DFT results

Sc₂Y₇P (No. 166) was studied in r2SCAN, where its net magnetization equals 0.00 μB/atom.
anhydrite (calcium sulfate) was studied in HSE06, where its net magnetization equals 0.00 μB/atom.
Within r2SCAN, CuCo₄Zr (No. 216) is found to have a net magnetization of 0.94 μB/atom.
NbReF8 (Cmmm) was studied in r2SCAN, where its net magnetization equals 0.00 μB/atom.
Within r2SCAN, SnK₃RbO₃ (No. 1) is found to have a net magnetization of 0.00 μB/atom.
Within r2SCAN, trirutile-type magnesium tantalate is found to have a net magnetization of 0.00 μB/atom.
Within r2SCAN, CuDy₂RbSe₄ (No. 63) (remark: 4f moments left out) is found to have a net magnetization of 0.00 μB/atom.
RhAgCs₂Cl₆ (No. 123) was studied in r2SCAN+rVV10 (remark: the magnetic order is undecided), where its net magnetization equals 0.02 μB/atom.
Within PBE, CeRh4In3 (P4/mmm) is found to have a net magnetization of 0.03 μB/atom.
Mn₂SrO₄ (No. 20) was studied in r2SCAN+U+rVV10, where its net magnetization equals 0.00 μB/atom.
LiK₃GeO₄ (No. 5) was studied in r2SCAN, where its net magnetization equals 0.00 μB/atom.
Mg(SO₃F)₂·H₂O (No. 13) was studied in HSE06+D3, where its net magnetization equals 0.00 μB/atom.